DFT results

r2SCAN+rVV10//rev-vdW-DF2 gives the reaction Ru(chd)(CO)3* → Ru(CO)3* + chd* on Ru(0001) precovered with 5.0 O per nm² (1.59 nm² cell, chd: 1,3-cyclohexadiene) (remark: the same calculation in rev-vdW-DF2 missed its lab check on clean surfaces' barriers; the path may rise further; only an estimate, as no saddle converged) an activation barrier from the adsorbed reactant of 3.25 eV.